First-principles data

At the hybrid DFT (HSE06) level, half-Heusler PtTiGe (+1.5% [110] uniaxial strain) shows a calculated smallest direct gap of 2.502 eV, a hole mass (harmonic mean over directions) of 0.594 m_e, an energy relative to the unstrained cell of 2.447 meV/atom and a uniaxial stress, positive in tension of 3.037 GPa.
At the DFT (PBEsol) level, LiSr$_{2}$O$_{2}$I (No. 166) shows a hole mass (harmonic mean over directions) of 0.604 m_e, a shear modulus (Hill average) of 18.81 GPa, a Young's modulus (Hill average) of 49.97 GPa, an elastic constant C11 of 86.05 GPa and an elastic constant C12 of 36.03 GPa.
According to hybrid DFT (HSE06), MgAgAlSe3 (Cm) has a calculated band gap of 1.8 eV.
At the hybrid DFT (HSE06) level, Sn$_{3}$CaSr$_{2}$O$_{9}$ (No. 6) shows a calculated band gap of 3.7 eV.
According to PET-MAD-S 1.6 (machine-learned potential), ZrMoSi2C4 (P3m1) (P3m1 order with 20% unlike pairs) has a volume of 12 Å³ per atom.
According to DFT (PBEsol), Co$_{2}$FeMnAs$_{2}$ (No. 26) has a volume of 12 Å³ per atom.
According to PBEsol+DMFT, Co$_{13}$Ti$_{3}$ (No. 187) (under 8 GPa pressure) has a largest lasting moment of a d shell in the paramagnet of 0.564 μB, a largest instantaneous moment of a d shell of 1.615 μB and a mass enhancement of the quasiparticles of 1.744.
According to sX-LDA, VTiHfS$_{6}$ (No. 149) has a largest spin moment on one atom of 1.956 μB.
At the DFT (r2SCAN) level, Ba2IrO4 (I4/mmm) shows a density of states within about 0.2 eV of the Fermi level of 0.503 states/eV per atom.
At the DFT (r2SCAN) level, CoFeSi (No. 62) (+2.4% biaxial strain parallel to (010), zero out-of-plane strain) shows a calculated band gap of 0.0 eV.
At the DFT (r2SCAN) level, Sn$_{3}$Br$_{4}$I$_{2}$ (No. 164) ((0001) biaxial strain, ε = -1%) shows a hole mass (harmonic mean over directions) of 1.359 m_e.
According to BEEF-vdW, In$_{2}$TaO$_{4}$ (No. 74) has a calculated band gap of 0.0 eV.
At the HSE12 level, WRhPd6 (P4/mmm) shows a density of states within about 0.4 eV of the Fermi level of 0.504 states/eV per atom.
At the rSCAN level, VBiBa$_{2}$N$_{4}$ (No. 99) shows a density of states within about 0.2 eV of the Fermi level of 0.159 states/eV per atom.
According to RPA@r²SCAN, Hf2TiMoN2 (Amm2) has an energy of formation of -1.0 eV per atom.
At the DFT (r2SCAN) level, Ni$_{4}$Co$_{5}$Ir (No. 156) (under 7.5 GPa pressure) shows a net moment of 1.2 μB per atom.
According to DFT (PBEsol), Sr2CoWO6 (Fm-3m) (+1.6% biaxial strain in the (001) plane, other dimensions held) has a net moment of 0.3 μB per atom.
According to DFT (PBEsol), SnAgY (No. 186) ((0001) biaxial strain, ε = +2.4%) has a density of states within about 0.2 eV of the Fermi level of 0.189 states/eV per atom, an energy relative to the unstrained cell of 15.26 meV/atom and a mean in-plane stress, positive in tension of 4.274 GPa.
According to DFT (PBEsol), Sn$_{2}$GeSe$_{3}$ (No. 12) (C2/m atomic arrangement) has an energy relative to the Immm order of -3.290 meV/atom.
According to hybrid DFT (HSE06), AgNi$_{2}$Pd$_{4}$Co (No. 99) (at the lattice parameters of CoPd$_{4}$Ni$_{2}$Cu) has a calculated band gap of 0.0 eV.
According to PET-MAD-S 1.6 (machine-learned potential), Mg$_{2}$SnCdTe$_{4}$ (No. 82) has a lowest optical phonon at the zone centre (negative if imaginary) of 37.04 cm⁻¹.
At the SG4 level, WV$_{2}$Ti (No. 71) shows a density of states within about 0.2 eV of the Fermi level of 1.357 states/eV per atom and a mean Fermi velocity of 3.170 10⁵ m/s.
At the optB86b-vdW level, GaLi$_{2}$Ba (No. 166) shows a density of states within about 0.2 eV of the Fermi level of 0.762 states/eV per atom and a mean Fermi velocity of 3.724 10⁵ m/s.
According to DFT (LDA), In$_{8}$CuAuNi$_{2}$ (No. 89) (applied [001]–[110] shear of +2.25%) has a density of states within about 0.4 eV of the Fermi level of 0.428 states/eV per atom.